{"compound": "Pb-doped InAs (F-43m, 5.6×10²⁰ cm⁻³, 3.12% of In sites substituted)", "system": "ordered doping with neutral centers, lattice parameters constrained to undoped r2SCAN+rVV10 values, excluding spin-orbit coupling", "method": "r2SCAN meta-GGA", "remark": "not checked against measurements; the doped cell's gap is inverted; its carriers are neither clearly free nor bound", "fraction of the conduction band edge state on lead [%]": 5.1, "CBM exchange splitting ΔEex (minority − majority) [eV]": 0.011}